Simulation summary

Within Quantum ESPRESSO (PBE, equivalent core), the NH-bridged dimer F-Si(CH2)-NH-Si-Cl (strain = +1.5%) is found to have a shift in 2p binding energy of the Si atom on the right of 1.36 eV.

the +1.5%-strained HS–Si–Si–CH3 dimer configuration was studied in VASP (PBE, half hole), where its shift in 2p binding energy of the Si atom on the right equals 0.21 eV.

a surface of H2N–Si–NH–Si–Br dimers at an applied strain of +1.5% was studied in r2SCAN ΔSCF with a full core hole, where its shift in 2p binding energy of the Si atom on the right equals 1.34 eV.

Within VASP (PBE, half hole), the NH-bridged dimer Cl-Si(O)-NH-Si-Br (strain = +1%) is found to have a shift in 2p binding energy of the Si atom on the right of 1.27 eV.

Within VASP (PBE, half hole), the silicon dimer capped by HO (left) and Br (right) is found to have a shift in 2p binding energy of the Si atom on the right of 0.69 eV.

the H-Si(O)-O-Si-Cl dimer structure at +1% strain was studied in VASP (PBE, initial state), where its shift in 2p binding energy of the Si atom on the right equals 1.03 eV.

Within VASP (PBE, initial state), the H3CO–Si(μ-CH2)Si–CH3 dimer is found to have a shift in 2p binding energy of the Si atom on the right of -0.06 eV.

Within VASP (PBE, half hole), the H–Si–O–Si–Cl dimer structure under +1% strain is found to have a shift in 2p binding energy of the Si atom on the right of 1.74 eV.

Within r2SCAN ΔSCF with a full core hole, a surface of H3C–Si(O)–Si–NH2 dimers at a strain of +0.72% is found to have a shift in 2p binding energy of the Si atom on the right of 0.51 eV.

NC–Si(O)(O)–S–Si–H dimers at +0.5% strain was studied in r2SCAN ΔSCF with a full core hole, where its shift in 2p binding energy of the Si atom on the right equals 0.74 eV.

Cl–Si(O)(O)–Si–Cl dimers at −0.5% strain was studied in VASP (PBE, half hole), where its shift in 2p binding energy of the Si atom on the right equals 1.01 eV.

Within r2SCAN ΔSCF with a full core hole, NC–Si–Si–H dimers at +1.5% strain is found to have a shift in 2p binding energy of the Si atom on the right of 0.15 eV.

Within VASP (PBE, half hole), H3C–Si–Si–NH2 dimers at −0.5% strain is found to have a shift in 2p binding energy of the Si atom on the right of 0.68 eV.

Within VASP (PBE, initial state), the Br-Si(O)-S-Si-H dimer structure at +1% strain is found to have a shift in 2p binding energy of the Si atom on the right of 0.09 eV.

Within r2SCAN ΔSCF with a full core hole, the HO–Si–Si(O)–CN surface dimer under +1% strain is found to have a shift in 2p binding energy of the Si atom on the right of 0.94 eV.

the mixed FSi–SiCl dimer structure (ε = +1%) was studied in Quantum ESPRESSO (PBE, equivalent core), where its shift in 2p binding energy of the Si atom on the right equals 0.67 eV.

Within VASP (PBE, half hole), the F-Si(NH)-O-Si-H dimer structure at −1% strain is found to have a shift in 2p binding energy of the Si atom on the right of 1.14 eV.

the HS–Si(O)–Si–F surface dimer at +2% strain was studied in r2SCAN ΔSCF with a full core hole, where its shift in 2p binding energy of the Si atom on the right equals 1.04 eV.

Within VASP (PBE, half hole), the H–Si–(μ-O)–Si(O)–OCH3 surface dimer is found to have a shift in 2p binding energy of the Si atom on the right of 1.95 eV.

Within VASP (PBE, half hole), F–Si–Si–Br dimers is found to have a shift in 2p binding energy of the Si atom on the right of 0.64 eV.

Within VASP (PBE, initial state), H2N–Si(NH)–Si–H dimers is found to have a shift in 2p binding energy of the Si atom on the right of -0.03 eV.

Within VASP (PBE, half hole), NC–Si–CH2–Si–CH3 dimers at −1% strain is found to have a shift in 2p binding energy of the Si atom on the right of 0.29 eV.

the silicon dimer terminated by H3C– (left) and –H (right) at a strain of +2% was studied in VASP (PBE, initial state), where its shift in 2p binding energy of the Si atom on the right equals -0.05 eV.

the H3C–Si–O–Si(NH)–CH3 surface dimer was studied in VASP (PBE, initial state), where its shift in 2p binding energy of the Si atom on the right equals 0.36 eV.